HSE06 ΔSCF on r2SCAN geometries predicts that an In atom (neighbours O at 2.13, 2.16, 2.22, 2.24, 2.29 and 2.32 Å; nearest metal Zn at 3.01 Å) in amorphous indium zinc oxide with an atomic In:Zn ratio of 1:3 (quenched structure 3, no defects) (remark: not checked against measurements; a learned potential made the glass) has an In 3d core-level shift (CLS) from the mean In binding energy in the pristine film of 0.05 eV.
hybrid DFT (HSE06) gives a near-interface O vacancy in HfO₂/SiO₂/strained Si₀.₇₅Ge₀.₂₅(001) (in-plane lattice constant of Si) (2.6 Å into the amorphous SiO2 from interface 1, the upper (001) face of Si0.75Ge0.25 against SiO2, total charge 0, reaction: among the atoms of Si-Si + H2, a step that breaks H-H and forms Hf-O, Si-H and Si-H) (remark: one path at one site in one model; not checked against measurements) a relative energy of the final state (zero: separated neutral site and H₂ gas molecule) of -2.15 eV.
RPBE//rev-vdW-DF2 predicts that CHCN adsorbed on Si-terminated CoSi2(111) (remark: the same calculation in rev-vdW-DF2 missed its lab check) has an E_form (ref. CH₄(g), NH₃(g), H₂(g)) of 4.35 eV.
HSE06 on r2SCAN geometries predicts that an In atom (neighbours O at 2.08, 2.13, 2.14, 2.14 and 2.16 Å; nearest metal Ga at 3.12 Å; 4.3 Å from the defect) at an O vacancy (charge +1; the missing O was bonded to 1 In and 2 Ga; nearest metals Ga at 1.6 Å, Ga at 2.0 Å, In at 2.5 Å, Zn at 3.4 Å and Zn at 3.5 Å) in amorphous In-Ga-Zn oxide (In:Ga:Zn = 2:1:2) (remark: a learned potential made the glass; the structure isn't a minimum in HSE06; it may ionize in a larger cell; this form is never the stable one in HSE06) has a s-orbital spin population in the atom's PAW sphere of 0.003 electrons, a p-orbital spin population in the atom's PAW sphere of 0.001 electrons and a d component of the site-projected spin magnetisation (PAW sphere) of 0.000 electrons.
HSEsol predicts that Ga on Al's site in α-Al2O3 in R-3c (in its lowest form at each charge) (remark: the supercell may bias an open shell's anisotropy; not checked against measurements) has a strain derivative of the defect formation energy, dE_f/dε, for biaxial tension in the (001) plane, q = +1, E_F at the VBM of -50 meV/%, a strain derivative of the defect formation energy for uniaxial stress along [100] (tensile strain positive), charge state +1, E_F at the VBM, minimum over defect orientations of -21 meV/% and a strain coefficient of the formation energy (tension positive) for uniaxial loading along [100] with free lateral relaxation, most positive over orientations, charge +1, Fermi level at E_V of -16 meV/%.
HSE06 on r2SCAN+rVV10 geometries gives a free-standing (111) film of 2 cation layers cut from monoclinic (P21/c) Hf0.5Zr0.5O2 (Hf and Zr in alternate planes, with 4 H2O taken up on each face per 49 Å² cell) (remark: this method missed its lab check; sensitive to the arrangement of H; the k-mesh can miss a band edge) an ionisation energy I from bulk E_v at the face with higher E_vac of 7.23 eV and an ionization energy from the bulk VBM at the surface with the lower vacuum level of 7.07 eV.
DFT (r2SCAN) gives an O atom (bonded to 1 In and 2 Ga; 3.36 Å from the defect) at interstitial H (charge -1; as H on metal; nearest metals In at 1.7 Å, In at 2.0 Å, Ga at 3.2 Å, Ga at 3.5 Å and In at 3.5 Å) in amorphous indium gallium oxide with an atomic In:Ga ratio of 1:1 (remark: such values missed their lab check; a learned potential made the glass; usually not the lowest form at this charge; includes a lasting rearrangement of the glass) an oxygen-17 quadrupolar coupling C_Q of 6.19 MHz and an EFG asymmetry parameter η of 0.19.
harmonic transition-state theory on RPBE//rev-vdW-DF2 gives cyclo[C(CC)CCHCHCHCH]* → cyclo[C(CC)CCCHCHCH]* + H* on Ru(101̄5) a lg(k_fwd/s⁻¹) at 200 °C of 7.3, a lg(k_fwd/s⁻¹) at 300 °C of 8.4, a lg(k_fwd/s⁻¹) at 400 °C of 9.1 and a log₁₀(k_−1/s⁻¹), reverse step, per site with θ = 1 for each reacting adsorbate, T = 300 °C of 7.4.